At the GGA-PBE level, TiWO5 in I4mm (at 10 GPa) (remark: doubtful) shows a shortest O nearest-neighbour distance of 1.782 Å.